Calculated properties

At the r²SCAN level, Cd₂GeS₄ (space group I4̄) shows an electron effective mass of 0.23 mₑ. At the r²SCAN level, Ca4SiGe (space group R-3m) shows an electron effective mass of 0.43 mₑ. At the PBEsol level, ScAlBi₂O₆ (space group Cm) shows an electron effective mass of 0.92 mₑ. According to PBEsol, rock-salt strontia (P = 4 GPa) has an electron effective mass of 0.49 mₑ. Experiment gives SrO (Fm-3m) at ambient pressure an electron mass of 0.77 m_e (polaron, Hall mobility). According to r²SCAN, MgSrNF (space group R3m) has an electron effective mass of 0.38 mₑ. According to AM05, CdZn₄STe₄ (space group Imm2) has an electron effective mass of 0.09 mₑ. At the HSE06 level, Ag₂ZnGeTe₄ (space group I4̄) shows an electron effective mass of 0.09 mₑ. At the PBEsol level, Cd₄S₃Te (space group Cm) shows an electron effective mass of 0.09 mₑ. According to LDA, Ga₂Al₂N₃P (space group Cmm2) (remark: doubtful: the gap is so narrow that the bands may be inverted) has an electron effective mass of 0.27 mₑ. According to r²SCAN, BaSnSeO₆ (space group P312) has an electron effective mass of 0.52 mₑ. According to TM, RaPdO3 (space group P63mc) has an electron effective mass of 1.02 mₑ. At the HSE06 level, NaLaIn₂Cl₆ (space group R3) shows an electron effective mass of 0.79 mₑ. At the r²SCAN level, Cs₂Sb₂STe₂Se (space group P1) shows an electron effective mass of 0.76 mₑ. At the mTASK level, In₂Ga₃As₅ (space group Imm2) shows an electron effective mass of 0.05 mₑ. At the HSE06 level, LiYTe₂ (space group R3̄m) shows an electron effective mass of 0.38 mₑ. According to r²SCAN, BaTiAs₂O₈ (space group P3̄m1) (remark: doubtful) has an electron effective mass of 1.08 mₑ. At the r²SCAN+D3(BJ)-ATM level, SnGe₅N₈ (space group Pm) shows an electron effective mass of 0.23 mₑ. At the r²SCAN level, MgGa₂Se₂Te₂ (space group C2) (remark: doubtful) shows an electron effective mass of 0.22 mₑ. At the PBEsol level, Ga₄InAl₂N₇ (space group R3m) shows an electron effective mass of 0.30 mₑ. According to PBEsol, Cs₃InCl₆ (space group R3̄) has an electron effective mass of 0.62 mₑ. According to PBEsol, ZnScGaSe₂STe (space group P1) has an electron effective mass of 0.72 mₑ. According to MGGAC, InAl₃AsBi₃ (space group Amm2) has an electron effective mass of 0.07 mₑ. According to PBEsol, Mg₂LaAgF₈ (space group I4/mmm) has an electron effective mass of 0.56 mₑ. At the HISS+SOC level, BeCuAgSnTe4 (space group I-4) shows an electron effective mass of 0.24 mₑ. According to PBEsol, Li₂AgPSe₃S (space group Cm) has an electron effective mass of 0.46 mₑ. According to TASK, Pb₂Zn₂S₃Se (space group P3m1) has an electron effective mass of 0.51 mₑ. According to r²SCAN+D3(BJ)-ATM, MgCd₃SeS₃ (space group R3m) has an electron effective mass of 0.18 mₑ. At the PBEsol level, Na₂LaBiSe₃S (space group Pm) (remark: doubtful) shows an electron effective mass of 0.34 mₑ. At the MGGAC level, MgHgSn₂As₂P₂ (space group C2) shows an electron effective mass of 0.11 mₑ. At the PBEsol level, Cs₂SrSn₂SeS₃ (space group Cm) shows an electron effective mass of 0.37 mₑ. At the r²SCAN level, Be₂CdSe₃ (space group Cc) shows an electron effective mass of 0.22 mₑ. According to LDA, MgGa₂Se₂STe (space group P1) has an electron effective mass of 0.17 mₑ.